W2Mo2C3 (Pmn21), spin polarization neglected by DFT (r2SCAN) → cell volume per atom 11.3 Å3/atom